Simulation summary

When YZn2Al2 [I4/mmm] is calculated with r2SCAN, the DOS near EF (about ±0.2 eV) is 0.259 states/eV per atom, the shear modulus (VRH average) is 55.88 GPa, the E_VRH is 138.7 GPa, the C11 is 153.8 GPa, the C12 is 41.76 GPa and the C13 is 68.03 GPa.
We ran optPBE-vdW on orthorhombic Ti3PtB4 [No. 47] (on the lattice of V3PtB4) and found that its DOS near EF (about ±0.2 eV) is 0.384 states/eV per atom.